Calculations on Pb3SSe2 [C2/c] with TASK yield a computed band gap of 1.23 eV.

Calculations on Rb2PbCd2Te4 [C2/m] (in the Rb2PbCd2Se4 lattice) with HISS yield a computed band gap of 1.82 eV.

With r²SCAN, we obtain for SrPbTeO6 [P312] a computed band gap of 2.33 eV.

With rev-vdW-DF2, we obtain for LaAuInGa2 [C2] a computed band gap of 0.00 eV.

Experiment gives unstrained BeO (P63mc) a band gap of 10.59 eV (ground-state structure, not zinc-blende). Calculations on wurtzite BeO (-2.25% [0001] uniaxial strain) with TASK yield a computed band gap of 9.97 eV.

Calculations on TiMo3S5Te3 [P3m1] with r²SCAN yield a computed band gap of 0.00 eV.

Calculations on Au4H4SeS3 [Cm] (-2.4% biaxial strain in the (100) plane) with r2SCAN+D3(BJ) yield a computed band gap of 1.58 eV.

With HISS, we obtain for In2SnTe5 [P1] a computed band gap of 1.31 eV.

With MS-B86bl, we obtain for LaSn2Sb [P4/mmm] a computed band gap of 0.00 eV.

Calculations on Fr2K2OBrCl [I4mm] with HSE yield a computed band gap of 2.21 eV.

Calculations on LuZr3 [Pmm2] with LDA yield a computed band gap of 0.00 eV.

With HSE, we obtain for BaAgAuF6 [C2] (applied [001]–[010] shear of +4.5%) (remark: doubtful: the k-points may have missed a band edge, or a crossing of bands) a computed band gap of 2.67 eV.

Calculations on Mg3RhGa2 [Immm] with HSE (remark: doubtful: it relaxed to a cell whose proportions differ from the given one's by over 8%) yield a computed band gap of 0.00 eV.

Calculations on CuScGeS4 [I-4] with DD-RSH-CAM yield a computed band gap of 2.96 eV.

With r²SCAN, we obtain for SrAg2SiS3Se [P1] (in the BaAg2SiS3Se lattice) a computed band gap of 1.15 eV.

With N12, we obtain for TaNi2Si2 [I4/mmm] a computed band gap of 0.00 eV.

Calculations on SrGa6 [P4/mmm] with HSEsol yield a computed band gap of 0.00 eV.

Calculations on XeCl2 [I4/mmm] with HSE06+D3 (remark: doubtful: two programs disagree under rVV10) yield a computed band gap of 4.70 eV.

Calculations on ordered Cd0.25Hg0.25Zn0.5Te [P-4m2] with LDA yield a computed band gap of 0.19 eV.

Calculations on CaN6 [Fddd] (on the lattice of SrN6) with HSE yield a computed band gap of 4.64 eV.

Calculations on ScPdAuSn [F-43m] with HSE yield a computed band gap of 0.00 eV.

Calculations on BaSnF6 [R-3m] with GGA-PBEsol yield a computed band gap of 5.04 eV.

Calculations on CsRbCaCl4 [I4mm] (biaxial ε∥ = +2.4%, (001) plane) with AM05 yield a computed band gap of 4.96 eV.

Calculations on Sc6InN7 [R-3] with GW (G0W0 from HSE06) yield a computed band gap of 1.83 eV.